Relaxed structures from a DFT study of interstitial H in amorphous In-Ge oxide (In:Ge = 5:1)

They can include metastable forms and reference structures, such as a clean host or a free molecule. Learned potentials proposed many of the starting structures, and made any amorphous part.

A periodic cell (Ge10HIn50O95, charge +1), relaxed in r2SCAN:
156
Lattice="12.6185 0 0 0 12.6185 0 0 0 12.6185" pbc="T T T"
O 11.026 2.804 0.106
O 10.321 12.617 0.113
O 4.796 1.3 0.249
O 3.005 12.038 0.242
In 4.631 8.329 0.251
O 11.239 9.574 0.251
O 8.664 4.683 0.443
In 7.971 6.816 0.722
O 6.719 8.477 0.813
In 7.542 10.416 0.934
O 6.002 11.834 1.12
O 0.442 12.239 1.077
In 5.002 5.114 1.162
In 11.23 7.701 1.16
In 12.386 1.688 1.269
O 3.57 6.723 1.25
In 11.255 11.259 1.441
O 11.199 5.518 1.468
In 6.266 1.215 1.809
O 1.996 1.877 1.771
O 8.367 1.87 1.921
O 5.964 3.37 2.024
O 1.371 5.282 2.022
O 9.2 11.136 2.071
O 4.473 9.159 2.196
O 6.88 5.996 2.31
In 2.234 12.356 2.279
In 7.941 4.022 2.397
O 0.29 7.771 2.394
O 9.481 7.762 2.459
Ge 12.359 5.04 2.667
O 1.797 10.314 2.83
O 3.727 4.262 2.858
O 11.352 0.683 3.002
O 12.482 3.259 2.974
In 6.096 7.921 3.113
O 7.222 9.694 3.126
O 11.637 10.079 3.224
In 9.263 0.414 3.33
In 2.836 6.317 3.348
O 4.903 1.459 3.461
In 1.98 3.134 3.452
Ge 0.656 9.072 3.455
Ge 3.445 9.701 3.519
O 3.835 11.551 3.539
O 7.171 0.146 3.611
In 9.297 9.633 3.585
Ge 4.918 3.21 3.69
O 9.148 4.597 3.916
O 4.814 6.555 3.96
O 2.366 8.265 4.012
O 11.728 5.9 4.058
In 6.021 11.095 4.106
O 1.705 0.878 4.207
In 9.634 6.551 4.265
O 6.311 3.767 4.62
O 4.811 9.414 4.733
In 12.319 1.382 4.759
O 8.989 1.905 4.833
O 9.607 11.415 4.811
O 1.608 4.893 4.864
O 7.5 7.139 4.885
O 3.507 2.792 4.969
O 0.41 9.381 5.207
In 3.624 0.564 5.254
In 7.009 1.455 5.287
O 9.675 8.402 5.329
In 11.595 10.852 5.258
In 6.013 5.727 5.481
In 9.652 3.638 5.715
O 5.355 12.116 5.774
O 11.745 3.053 5.911
In 12.456 5.526 5.969
O 7.43 9.968 5.98
O 12.06 12.585 6.219
Ge 7.748 8.264 6.279
O 4.163 5.523 6.393
O 10.224 5.676 6.36
In 2.733 3.982 6.508
O 5.542 1.993 6.608
O 2.966 10.604 6.739
In 4.86 9.639 6.864
In 8.881 11.194 6.857
O 7.835 0.364 6.955
O 1.41 2.357 7.037
O 0.032 7.357 7.041
O 6.097 7.87 7.017
In 1.42 9.002 6.999
O 10.813 10.192 7.14
O 3.294 8.13 7.274
In 10.701 8.076 7.295
O 6.811 5.177 7.365
O 3.503 0.293 7.641
Ge 12.447 2.854 7.673
O 9.046 3.318 7.717
Ge 3.541 6.49 7.71
In 5.774 0.15 7.779
O 1.994 5.657 7.812
O 8.649 7.886 7.768
O 12.152 4.603 7.916
In 5.946 3.432 8.038
O 0.847 10.756 8.105
O 3.761 3.491 8.296
O 5.936 10.766 8.333
Ge 2.536 11.415 8.33
In 11.757 11.981 8.293
O 11.413 1.639 8.408
In 8.866 1.417 8.591
In 9.929 5.024 8.62
O 9.601 12.003 8.71
In 6.607 6.751 8.809
In 2.595 1.788 8.882
O 6.709 1.609 9.057
In 0.421 6.225 9.186
O 4.494 6.326 9.179
O 10.915 6.902 9.17
O 3.337 10.117 9.391
O 0.77 2.871 9.494
O 1.087 8.247 9.489
O 2.023 12.547 9.666
H 1.019 3.725 9.941
O 8.292 5.782 9.856
O 5.774 3.961 10.112
O 7.076 8.34 10.123
O 10.429 9.552 10.133
In 9.141 7.894 10.245
O 10.869 4.145 10.341
In 3.72 4.559 10.267
In 6.32 10.327 10.326
Ge 2.372 9.09 10.429
O 11.918 12.287 10.413
O 9.592 1.373 10.55
In 11.66 2.022 10.645
O 3.609 2.321 10.63
O 1.665 5.21 10.589
O 5.409 12.342 10.816
In 5.703 1.814 10.909
In 9.895 11.59 10.875
In 12.136 8.879 11.086
In 7.356 4.53 11.334
O 3.108 7.87 11.449
O 1.261 10.047 11.421
O 8.016 10.827 11.534
In 1.134 12.155 11.582
O 0.836 1.675 11.937
O 4.907 10.153 11.918
O 7.307 2.526 12.004
O 12.59 7.019 12.081
In 10.621 4.951 12.189
O 9.706 7.064 12.155
O 6.161 5.991 12.25
O 3.451 4.383 12.444
Ge 4.729 11.941 12.426
In 1.91 6.177 12.532
In 9.16 1.756 12.577
In 2.867 2.305 12.561

A periodic cell (Ge10HIn50O95, charge +1), relaxed in HSE06:
156
Lattice="12.6185 0 0 0 12.6185 0 0 0 12.6185" pbc="T T T"
O 11.009 2.757 0.101
O 10.247 12.557 0.098
O 4.81 1.305 0.241
O 3.02 12.042 0.233
In 4.626 8.382 0.279
O 11.243 9.575 0.28
O 8.658 4.671 0.469
In 7.98 6.821 0.728
O 6.728 8.487 0.808
In 7.546 10.423 0.922
In 5.016 5.116 1.135
In 11.227 7.695 1.147
O 6.017 11.845 1.102
O 0.424 12.265 1.077
O 3.623 6.735 1.229
In 12.409 1.715 1.277
O 11.257 5.516 1.421
In 11.241 11.268 1.439
In 6.257 1.21 1.819
O 2.042 1.858 1.775
O 8.342 1.852 1.911
O 5.964 3.383 2.022
O 1.411 5.379 2
O 9.187 11.111 2.087
O 4.501 9.163 2.23
O 6.872 6.01 2.306
In 2.235 12.341 2.255
In 7.935 4.018 2.401
O 9.448 7.736 2.411
O 0.196 7.771 2.479
Ge 12.415 5.066 2.628
O 1.82 10.3 2.788
O 12.557 3.289 2.884
O 3.723 4.266 2.865
O 11.324 0.734 2.999
In 6.116 7.911 3.106
O 7.208 9.683 3.155
O 11.683 10.148 3.222
In 9.248 0.405 3.341
In 2.876 6.327 3.333
O 4.896 1.472 3.442
Ge 0.651 9.104 3.449
In 1.992 3.105 3.467
Ge 3.445 9.702 3.527
O 3.822 11.554 3.539
O 7.157 0.138 3.632
In 9.281 9.606 3.582
Ge 4.917 3.216 3.678
O 9.079 4.626 3.949
O 11.719 5.797 4.047
O 4.833 6.582 3.988
O 2.373 8.262 3.965
In 6.017 11.083 4.136
O 1.701 0.884 4.208
In 9.669 6.553 4.244
O 6.288 3.774 4.615
In 12.315 1.297 4.774
O 8.969 1.917 4.822
O 4.776 9.45 4.782
O 9.59 11.402 4.811
O 1.616 4.872 4.866
O 3.517 2.785 4.97
O 7.509 7.175 4.972
In 3.627 0.57 5.217
O 9.955 8.39 5.173
O 0.476 9.43 5.2
In 7.02 1.439 5.306
In 11.545 10.763 5.281
In 6.017 5.701 5.475
In 9.685 3.633 5.697
O 5.34 12.145 5.77
O 11.752 2.984 5.893
In 12.482 5.535 5.953
O 7.471 9.944 5.994
O 12.031 12.512 6.214
O 4.16 5.54 6.394
O 10.257 5.662 6.35
Ge 7.585 8.258 6.384
In 2.743 3.984 6.503
O 5.572 2.003 6.614
O 2.919 10.627 6.769
In 4.766 9.656 6.912
In 8.897 11.188 6.86
O 7.833 0.342 6.97
O 0.036 7.359 7.025
In 1.379 9.028 7.031
O 1.429 2.364 7.05
O 6.002 7.899 7.127
In 10.674 8.015 7.198
O 10.784 10.146 7.164
O 3.24 8.134 7.294
O 6.766 5.19 7.382
Ge 12.456 2.842 7.65
O 3.509 0.293 7.678
O 9.086 3.304 7.701
Ge 3.528 6.496 7.706
O 8.646 7.866 7.715
In 5.761 0.153 7.778
O 1.993 5.654 7.804
O 12.168 4.585 7.885
In 5.928 3.434 8.046
O 0.831 10.77 8.144
O 3.757 3.497 8.295
O 5.902 10.77 8.336
In 11.75 11.987 8.299
O 11.447 1.629 8.403
Ge 2.517 11.438 8.357
In 8.852 1.415 8.595
In 9.95 4.998 8.621
O 9.611 12.007 8.707
In 2.595 1.8 8.889
In 6.569 6.703 8.879
O 6.7 1.613 9.05
O 10.902 6.881 9.121
In 0.424 6.24 9.16
O 4.462 6.324 9.184
O 3.311 10.134 9.398
O 0.771 2.877 9.5
O 1.079 8.254 9.506
O 2.005 12.574 9.677
O 8.293 5.748 9.847
H 1.01 3.73 9.936
O 5.771 3.975 10.111
O 7.114 8.333 10.09
In 9.169 7.857 10.229
O 10.421 9.533 10.181
In 3.708 4.553 10.265
In 6.33 10.318 10.317
O 10.88 4.147 10.353
Ge 2.353 9.107 10.435
O 11.907 12.3 10.422
O 9.597 1.388 10.535
In 11.659 2.021 10.634
O 3.616 2.328 10.632
O 1.673 5.253 10.583
O 5.418 12.351 10.815
In 5.706 1.816 10.903
In 9.886 11.569 10.86
In 12.141 8.911 11.116
In 7.369 4.512 11.335
O 1.252 10.082 11.409
O 3.109 7.923 11.473
O 8.001 10.826 11.52
In 1.123 12.182 11.584
O 4.93 10.169 11.913
O 0.844 1.694 11.952
O 7.329 2.519 11.965
O 9.704 7.025 12.138
O 0.021 7.098 12.11
In 10.586 4.899 12.207
O 6.208 5.968 12.249
O 3.459 4.387 12.435
Ge 4.743 11.956 12.416
In 1.93 6.22 12.514
In 9.152 1.716 12.569
In 2.883 2.312 12.564

A periodic cell (Ge10In50O95), relaxed in r2SCAN:
155
Lattice="12.6185 0 0 0 12.6185 0 0 0 12.6185" pbc="T T T"
In 1.927 6.226 0.003
O 11.1 2.845 0.096
O 11.182 9.609 0.152
O 2.995 12.008 0.246
O 4.789 1.266 0.276
In 4.595 8.367 0.301
O 8.735 4.635 0.382
In 7.945 6.784 0.645
O 6.701 8.446 0.835
In 7.535 10.396 0.945
O 0.407 12.262 1.049
O 6.018 11.833 1.128
In 5.063 5.088 1.165
In 11.188 7.76 1.167
In 12.436 1.74 1.274
O 3.631 6.707 1.284
In 11.219 11.291 1.376
O 11.177 5.559 1.529
In 6.315 1.227 1.799
O 2.011 1.881 1.774
O 8.437 1.869 1.88
O 1.389 5.343 2.03
O 6.036 3.369 2.083
O 9.207 11.15 2.056
O 4.518 9.173 2.237
O 6.923 5.98 2.282
O 0.287 7.834 2.34
In 2.231 12.352 2.27
In 8.028 4.011 2.368
O 9.49 7.801 2.491
Ge 12.378 5.091 2.691
O 1.847 10.295 2.708
O 3.772 4.271 2.873
O 11.373 0.724 2.995
O 12.531 3.306 2.958
In 6.155 7.893 3.103
O 7.234 9.692 3.135
O 11.631 10.111 3.175
In 9.283 0.45 3.334
In 2.016 3.155 3.449
In 2.868 6.314 3.4
Ge 0.666 9.133 3.401
O 5.02 1.485 3.54
Ge 3.456 9.706 3.532
O 7.202 0.1 3.573
In 9.303 9.665 3.594
O 3.833 11.554 3.564
Ge 4.964 3.243 3.739
O 9.219 4.621 3.871
O 4.839 6.589 3.988
O 2.361 8.28 3.996
O 11.772 5.963 4.079
In 6.017 11.085 4.112
O 1.744 0.854 4.176
In 9.659 6.576 4.296
O 6.283 3.849 4.718
In 12.39 1.406 4.768
O 8.888 1.957 4.779
O 1.631 4.929 4.843
O 4.805 9.424 4.769
O 9.6 11.45 4.817
O 7.508 7.14 4.915
O 3.514 2.801 4.969
O 0.543 9.611 5.124
In 11.584 10.896 5.231
In 3.621 0.579 5.296
In 6.949 1.405 5.264
O 9.658 8.453 5.355
In 5.952 5.797 5.57
In 9.639 3.644 5.687
O 11.696 3.052 5.839
O 5.394 12.157 5.766
In 12.47 5.567 6.001
O 7.421 9.983 6.015
O 12.137 12.584 6.2
O 10.194 5.701 6.33
Ge 7.773 8.279 6.299
O 4.064 5.568 6.437
In 2.694 3.973 6.515
O 5.518 1.971 6.629
O 1.365 2.332 6.831
O 12.602 7.5 6.793
O 2.99 10.599 6.765
In 1.407 9.028 6.942
In 4.846 9.586 6.897
In 8.868 11.22 6.893
O 7.857 0.392 6.963
O 6.112 7.853 7.038
O 10.803 10.279 7.145
O 3.242 8.11 7.303
In 10.724 8.145 7.336
O 6.733 5.185 7.424
O 3.479 0.293 7.646
Ge 12.432 2.778 7.633
O 8.989 3.384 7.684
In 5.781 0.142 7.799
O 12.084 4.553 7.843
Ge 3.395 6.468 7.787
O 8.67 7.939 7.798
O 1.849 5.631 7.869
In 5.92 3.403 8.041
O 0.841 10.739 8.129
O 11.239 1.592 8.223
O 3.72 3.482 8.301
In 11.748 12.029 8.279
O 5.905 10.753 8.351
Ge 2.539 11.382 8.359
In 8.924 1.472 8.59
In 9.948 5.037 8.567
O 9.533 12.024 8.834
In 2.522 1.783 8.881
In 6.514 6.702 8.864
O 6.728 1.591 9.071
O 10.926 6.907 9.119
O 4.399 6.318 9.227
O 0.687 2.714 9.271
O 3.305 10.037 9.404
In 0.309 5.838 9.474
O 1.04 8.066 9.548
O 2.083 12.499 9.708
O 8.315 5.733 9.846
O 10.428 9.459 10.037
O 5.78 3.943 10.103
O 7.027 8.284 10.135
In 9.103 7.83 10.188
In 3.713 4.503 10.314
O 11.281 4.487 10.334
In 6.301 10.294 10.337
Ge 2.294 9.021 10.415
O 11.885 12.338 10.388
O 9.654 2.03 10.474
In 11.776 2.153 10.603
O 3.615 2.272 10.612
O 1.792 5.237 10.783
O 5.422 12.316 10.833
In 5.688 1.784 10.904
In 9.936 11.378 10.875
In 12.108 8.752 11.023
In 7.406 4.431 11.303
O 1.17 10.023 11.356
O 3.054 7.913 11.546
O 8.02 10.699 11.531
In 1.104 12.135 11.56
O 0.882 1.674 11.92
O 4.924 10.153 11.949
O 7.255 2.457 12.069
O 12.526 6.954 12.119
O 9.689 7.096 12.144
In 10.714 5.013 12.217
O 6.229 5.912 12.214
Ge 4.729 11.941 12.448
In 9.207 1.805 12.508
O 3.58 4.292 12.498
In 2.887 2.286 12.554
O 10.21 12.587 12.592

A periodic cell (Ge10In50O95), relaxed in HSE06:
155
Lattice="12.6185 0 0 0 12.6185 0 0 0 12.6185" pbc="T T T"
O 11.092 2.811 0.09
O 11.183 9.593 0.186
O 3.011 12.027 0.246
O 4.815 1.269 0.276
In 4.584 8.403 0.322
O 8.727 4.625 0.378
In 7.917 6.779 0.607
O 6.704 8.456 0.828
In 7.537 10.403 0.938
In 5.063 5.078 1.143
O 6.031 11.839 1.122
O 0.393 12.274 1.053
In 11.183 7.745 1.174
In 12.449 1.75 1.28
O 3.658 6.706 1.255
In 11.21 11.287 1.367
O 11.215 5.551 1.502
In 6.31 1.223 1.821
O 2.033 1.87 1.775
O 8.417 1.855 1.862
O 1.411 5.415 2.027
O 6.043 3.382 2.09
O 9.203 11.137 2.059
In 8.03 4.013 2.349
O 6.92 5.993 2.255
O 4.526 9.166 2.26
In 2.23 12.351 2.263
O 0.248 7.849 2.377
O 9.514 7.8 2.515
Ge 12.412 5.112 2.677
O 1.854 10.305 2.716
O 12.585 3.334 2.909
O 3.771 4.274 2.875
O 11.357 0.771 3.002
In 6.171 7.878 3.094
O 7.229 9.68 3.151
O 11.651 10.152 3.184
In 9.275 0.452 3.336
In 2.887 6.329 3.388
Ge 0.666 9.154 3.401
In 2.03 3.145 3.453
Ge 3.461 9.716 3.541
O 7.2 0.086 3.583
O 5.044 1.512 3.555
In 9.299 9.658 3.591
O 3.832 11.56 3.558
Ge 4.969 3.265 3.742
O 9.187 4.62 3.871
O 4.841 6.609 3.996
O 2.368 8.289 3.971
O 11.764 5.927 4.072
In 6.022 11.072 4.133
O 1.75 0.868 4.179
In 9.66 6.565 4.296
O 6.255 3.885 4.73
In 12.394 1.373 4.775
O 8.864 1.959 4.771
O 1.628 4.929 4.848
O 4.784 9.454 4.796
O 9.607 11.441 4.81
O 7.498 7.135 4.932
O 3.515 2.809 4.969
O 0.545 9.601 5.125
In 11.579 10.87 5.24
In 3.633 0.601 5.287
In 6.948 1.386 5.272
O 9.651 8.442 5.346
In 5.934 5.809 5.586
In 9.657 3.631 5.669
O 11.7 3.017 5.828
O 5.394 12.184 5.754
In 12.47 5.577 5.995
O 7.438 9.981 6.037
O 12.139 12.554 6.19
O 10.211 5.683 6.308
Ge 7.77 8.276 6.3
O 4.043 5.583 6.448
In 2.686 3.982 6.512
O 5.531 1.972 6.629
O 1.37 2.348 6.848
O 12.599 7.506 6.786
O 2.988 10.586 6.789
In 1.401 9.035 6.945
In 4.823 9.565 6.922
In 8.882 11.225 6.879
O 7.861 0.381 6.966
O 6.112 7.862 7.05
O 10.793 10.263 7.145
O 3.221 8.105 7.343
In 10.717 8.13 7.316
O 6.694 5.179 7.439
O 3.469 0.291 7.645
Ge 12.43 2.773 7.628
O 9.031 3.379 7.671
In 5.779 0.137 7.79
O 12.09 4.543 7.83
Ge 3.386 6.463 7.812
O 8.676 7.913 7.779
O 1.844 5.633 7.894
In 5.888 3.398 8.044
O 0.837 10.748 8.118
O 11.248 1.575 8.197
O 3.702 3.485 8.302
In 11.75 12.032 8.276
O 5.866 10.755 8.363
Ge 2.531 11.388 8.361
In 8.928 1.474 8.583
In 9.963 5.028 8.559
O 9.544 12.024 8.819
In 2.514 1.786 8.879
In 6.515 6.701 8.863
O 6.722 1.585 9.056
O 10.917 6.895 9.094
O 4.404 6.304 9.234
O 0.67 2.697 9.273
O 3.273 10.053 9.419
In 0.309 5.832 9.487
O 1.021 8.077 9.586
O 2.064 12.509 9.697
O 8.319 5.712 9.835
O 5.769 3.922 10.102
O 7.052 8.281 10.112
O 10.419 9.445 10.078
In 9.117 7.803 10.179
In 3.711 4.489 10.326
O 11.29 4.507 10.348
In 6.306 10.289 10.337
Ge 2.269 9.043 10.428
O 11.88 12.339 10.384
O 9.678 2.006 10.461
In 11.781 2.129 10.604
O 3.615 2.257 10.608
O 1.81 5.269 10.795
O 5.433 12.319 10.843
In 5.694 1.778 10.893
In 9.918 11.376 10.85
In 12.106 8.774 11.056
In 7.407 4.417 11.281
O 1.154 10.053 11.361
O 8.008 10.705 11.525
O 3.039 7.963 11.573
In 1.099 12.153 11.555
O 0.889 1.674 11.931
O 7.286 2.452 12.014
O 4.939 10.164 11.953
O 12.544 6.999 12.139
O 9.673 7.076 12.144
In 10.689 4.977 12.226
O 6.242 5.88 12.201
Ge 4.745 11.951 12.45
In 9.207 1.775 12.494
O 3.603 4.259 12.491
In 2.906 2.268 12.555
In 1.923 6.277 12.615
O 10.175 12.549 12.576

A periodic cell (Ge10HIn50O95, charge +1), relaxed in r2SCAN:
156
Lattice="12.6185 0 0 0 12.6185 0 0 0 12.6185" pbc="T T T"
O 11.075 2.837 0.107
O 11.213 9.574 0.185
O 4.785 1.265 0.287
In 4.601 8.347 0.295
O 2.992 12.007 0.253
O 8.692 4.658 0.431
In 7.939 6.76 0.673
O 6.723 8.449 0.837
In 7.553 10.409 0.944
In 5.032 5.062 1.133
O 6.015 11.819 1.126
O 0.416 12.251 1.053
In 11.204 7.729 1.19
In 12.419 1.718 1.269
O 3.596 6.698 1.305
In 11.231 11.274 1.381
O 11.144 5.532 1.533
In 6.3 1.2 1.82
O 2.015 1.891 1.777
O 8.417 1.841 1.877
O 1.338 5.254 1.998
O 6.01 3.357 2.081
O 9.221 11.137 2.059
O 6.792 5.99 2.311
O 4.541 9.123 2.255
In 2.232 12.352 2.275
In 8.005 3.965 2.386
O 0.307 7.785 2.39
O 9.473 7.773 2.5
Ge 12.326 5.027 2.691
O 1.85 10.28 2.7
O 3.805 4.372 2.923
O 11.373 0.691 2.999
O 12.506 3.254 2.98
In 6.226 7.905 3.047
O 7.249 9.704 3.149
O 11.634 10.078 3.184
In 9.283 0.434 3.338
In 2.723 6.318 3.312
In 2.018 3.182 3.422
Ge 0.668 9.125 3.415
Ge 3.458 9.717 3.512
O 3.859 11.536 3.546
O 7.202 0.065 3.579
O 5.054 1.498 3.585
In 9.322 9.655 3.595
Ge 4.96 3.259 3.752
O 9.171 4.622 3.88
O 2.379 8.271 3.999
O 11.748 5.916 4.079
O 1.761 0.83 4.173
O 4.73 6.805 4.176
In 6.03 11.057 4.159
In 9.656 6.562 4.313
O 6.28 3.906 4.697
H 4.456 7.563 4.737
In 12.406 1.402 4.761
O 8.857 1.965 4.752
O 1.628 4.949 4.819
O 4.769 9.397 4.801
O 9.607 11.435 4.823
O 3.5 2.813 4.944
O 7.473 7.14 4.902
O 0.563 9.615 5.132
In 11.598 10.897 5.237
In 3.61 0.582 5.317
In 6.941 1.371 5.264
O 9.618 8.441 5.368
In 9.635 3.627 5.687
In 6.035 5.758 5.651
O 11.688 3.041 5.834
O 5.375 12.144 5.783
In 12.462 5.565 6.004
O 7.395 9.985 6.023
O 12.149 12.584 6.2
O 10.177 5.688 6.329
Ge 7.774 8.283 6.296
O 4.117 5.533 6.444
In 2.69 3.973 6.504
O 5.516 1.982 6.614
O 1.36 2.335 6.809
O 12.584 7.5 6.79
O 2.989 10.593 6.78
In 4.846 9.599 6.945
In 8.867 11.213 6.894
O 7.85 0.382 6.964
O 6.107 7.835 7.036
In 1.402 9.017 6.961
O 10.803 10.271 7.143
O 3.252 8.079 7.215
In 10.714 8.149 7.363
O 6.778 5.163 7.495
O 3.474 0.294 7.646
Ge 12.427 2.768 7.623
O 8.991 3.369 7.684
In 5.773 0.145 7.808
O 12.08 4.546 7.839
O 1.856 5.628 7.827
Ge 3.409 6.457 7.767
O 8.655 7.935 7.803
In 5.91 3.386 8.064
O 0.838 10.731 8.142
O 11.235 1.584 8.219
O 3.712 3.472 8.295
In 11.748 12.026 8.275
O 5.914 10.758 8.369
Ge 2.535 11.371 8.369
In 8.923 1.461 8.59
In 9.93 5.028 8.571
O 9.534 12.012 8.827
In 2.518 1.772 8.883
In 6.517 6.713 8.893
O 6.718 1.587 9.077
O 10.919 6.894 9.125
O 4.393 6.324 9.219
O 0.685 2.697 9.26
O 3.31 9.997 9.383
In 0.296 5.83 9.451
O 1.047 8.049 9.543
O 2.11 12.482 9.726
O 8.318 5.733 9.877
O 5.761 3.941 10.122
O 10.439 9.448 10.056
In 9.108 7.826 10.22
O 7.034 8.288 10.156
In 3.698 4.493 10.296
O 11.263 4.469 10.335
Ge 2.305 8.995 10.416
In 6.309 10.297 10.353
O 11.893 12.324 10.383
O 9.656 1.987 10.478
In 11.771 2.146 10.598
O 3.614 2.267 10.612
O 1.78 5.223 10.743
O 5.421 12.31 10.844
In 5.688 1.777 10.919
In 9.943 11.381 10.864
In 12.12 8.739 11.041
In 7.391 4.436 11.313
O 1.189 10.002 11.361
O 3.065 7.879 11.545
O 8.03 10.708 11.534
In 1.102 12.117 11.561
O 0.867 1.663 11.922
O 4.915 10.14 11.953
O 7.265 2.466 12.063
O 12.531 6.936 12.136
In 10.684 4.995 12.216
O 6.209 5.925 12.222
O 9.689 7.078 12.166
In 9.199 1.769 12.508
In 2.871 2.265 12.542
O 3.525 4.298 12.495
Ge 4.724 11.93 12.453
In 1.919 6.189 12.587
O 10.228 12.568 12.597

A periodic cell (Ge10HIn50O95, charge +1), relaxed in HSE06:
156
Lattice="12.6185 0 0 0 12.6185 0 0 0 12.6185" pbc="T T T"
O 11.07 2.803 0.099
O 11.207 9.559 0.219
O 4.808 1.269 0.287
In 4.578 8.388 0.324
O 3.006 12.025 0.257
O 8.689 4.641 0.415
In 7.906 6.75 0.615
O 6.723 8.454 0.831
In 7.554 10.416 0.935
In 5.035 5.055 1.117
O 6.027 11.828 1.124
O 0.401 12.263 1.061
In 11.192 7.714 1.197
In 12.433 1.729 1.277
O 3.621 6.696 1.285
In 11.22 11.271 1.371
O 11.173 5.521 1.511
In 6.295 1.201 1.84
O 2.037 1.882 1.779
O 8.402 1.83 1.862
O 1.357 5.321 1.992
O 6.021 3.372 2.092
O 9.215 11.127 2.062
O 6.806 6 2.273
O 4.552 9.118 2.281
In 2.23 12.35 2.272
In 8.017 3.965 2.361
O 0.264 7.802 2.419
O 9.497 7.777 2.529
Ge 12.359 5.048 2.676
O 1.856 10.286 2.705
O 12.557 3.281 2.937
O 3.803 4.371 2.923
O 11.355 0.738 3.005
In 6.259 7.891 3.029
O 7.244 9.696 3.166
O 11.649 10.121 3.193
In 9.274 0.434 3.341
In 2.752 6.322 3.311
In 2.031 3.17 3.429
Ge 0.662 9.143 3.41
Ge 3.457 9.721 3.519
O 3.858 11.533 3.54
O 7.198 0.052 3.59
O 5.075 1.526 3.597
In 9.32 9.652 3.593
Ge 4.969 3.282 3.757
O 9.144 4.618 3.88
O 2.381 8.273 3.97
O 11.743 5.883 4.072
O 1.77 0.842 4.179
O 4.747 6.833 4.169
In 6.02 11.046 4.167
In 9.657 6.55 4.309
O 6.248 3.951 4.716
H 4.488 7.618 4.696
In 12.408 1.37 4.766
O 8.839 1.961 4.751
O 1.629 4.95 4.82
O 4.741 9.411 4.827
O 9.615 11.428 4.817
O 3.502 2.824 4.947
O 7.465 7.134 4.918
O 0.57 9.609 5.128
In 11.594 10.872 5.247
In 3.622 0.612 5.32
In 6.942 1.35 5.272
O 9.608 8.43 5.36
In 9.653 3.614 5.669
In 6.012 5.781 5.674
O 11.694 3.007 5.824
O 5.373 12.164 5.769
In 12.461 5.576 5.996
O 7.411 9.982 6.048
O 12.152 12.557 6.191
O 10.195 5.671 6.306
Ge 7.776 8.28 6.295
O 4.087 5.563 6.446
In 2.683 3.988 6.503
O 5.527 1.975 6.613
O 1.369 2.354 6.829
O 12.584 7.508 6.779
O 2.989 10.583 6.806
In 8.882 11.214 6.88
O 7.853 0.368 6.97
O 6.109 7.84 7.045
In 1.397 9.028 6.96
In 4.825 9.577 6.969
O 10.795 10.254 7.141
O 3.23 8.085 7.283
In 10.708 8.13 7.338
O 6.732 5.154 7.511
O 3.465 0.294 7.645
Ge 12.427 2.764 7.618
O 9.03 3.364 7.671
In 5.773 0.134 7.798
O 12.089 4.538 7.825
Ge 3.399 6.455 7.796
O 8.662 7.91 7.785
O 1.851 5.631 7.853
In 5.88 3.375 8.065
O 0.834 10.74 8.13
O 11.245 1.569 8.195
O 3.697 3.478 8.294
In 11.752 12.03 8.273
O 5.873 10.757 8.384
Ge 2.527 11.377 8.374
In 8.929 1.462 8.582
In 9.947 5.015 8.566
O 9.547 12.012 8.811
In 2.51 1.778 8.88
In 6.518 6.709 8.893
O 6.711 1.577 9.061
O 10.911 6.878 9.097
O 4.4 6.306 9.228
O 0.669 2.683 9.263
O 3.275 10.02 9.411
In 0.296 5.823 9.463
O 1.024 8.058 9.588
O 2.086 12.496 9.712
O 8.322 5.709 9.864
O 5.75 3.912 10.121
O 7.057 8.282 10.135
O 10.429 9.43 10.097
In 9.124 7.796 10.204
In 3.698 4.479 10.309
O 11.273 4.484 10.347
Ge 2.275 9.018 10.434
In 6.309 10.289 10.356
O 11.887 12.327 10.381
O 9.676 1.969 10.464
In 11.776 2.126 10.599
O 3.611 2.254 10.609
O 1.798 5.253 10.754
In 9.927 11.374 10.841
In 5.691 1.767 10.908
O 5.427 12.311 10.855
In 12.115 8.758 11.079
In 7.396 4.41 11.285
O 1.168 10.032 11.37
O 8.016 10.712 11.527
O 3.046 7.93 11.575
In 1.096 12.136 11.557
O 0.874 1.663 11.935
O 7.292 2.451 12.012
O 4.93 10.152 11.964
In 10.665 4.964 12.224
O 6.221 5.88 12.202
O 12.544 6.973 12.157
O 9.672 7.058 12.162
In 9.201 1.742 12.493
In 2.888 2.251 12.546
O 3.545 4.271 12.492
Ge 4.737 11.941 12.458
In 1.917 6.231 12.584
O 10.19 12.53 12.58
